{"formula": "GaZn2LiS4", "sg": "I-42m, tetragonal", "xc": "r2SCAN meta-GGA", "minimum optical phonon frequency ω_min at the Γ point (imaginary modes negative) [cm-1]": 101.8, "average high-frequency dielectric constant": 5.029, "zero-frequency electronic refractive index (directional average)": 2.242, "birefringence (n_e − n_o)": 0.027}
{"formula": "B6PAs3Sb2", "sg": "P3m1, trigonal", "xc": "DFT (PBEsol)", "minimum optical phonon frequency ω_min at the Γ point (imaginary modes negative) [cm-1]": 65.41}
{"formula": "CdAgCuGeS2Te2", "sg": "C2, monoclinic", "case": "in the unit cell of CuAgCdSiS2Te2", "xc": "DFT (PBEsol)", "minimum optical phonon frequency ω_min at the Γ point (imaginary modes negative) [cm-1]": 13.01}
{"formula": "AuSrP", "sg": "P6_3/mmc, hexagonal", "case": "in the unit cell of SrAuAs", "xc": "DFT (PBEsol)", "minimum optical phonon frequency ω_min at the Γ point (imaginary modes negative) [cm-1]": 50.79}
{"formula": "ordered NaMgAs0.5Sb0.5", "sg": "P4mm, tetragonal", "xc": "optPBE-vdW", "minimum optical phonon frequency ω_min at the Γ point (imaginary modes negative) [cm-1]": 59.19}
{"formula": "SnCuY3S7", "sg": "P6_3, hexagonal", "case": "under biaxial strain of +3% in the (0001) plane, other dimensions fixed", "xc": "r2SCAN meta-GGA", "minimum optical phonon frequency ω_min at the Γ point (imaginary modes negative) [cm-1]": 46.73, "average high-frequency dielectric constant": 6.816, "zero-frequency electronic refractive index (directional average)": 2.611}
{"formula": "OsLiF6", "sg": "R-3, rhombohedral", "xc": "HSE06 hybrid DFT", "minimum optical phonon frequency ω_min at the Γ point (imaginary modes negative) [cm-1]": 52.91}
{"formula": "MgCd2SeSTe", "sg": "Cm", "xc": "HSE06 hybrid DFT", "minimum optical phonon frequency ω_min at the Γ point (imaginary modes negative) [cm-1]": 48.88}